{"compound": "HfNF", "space_group": "No. 216", "method": "PBEsol", "B_0 [GPa]": 225}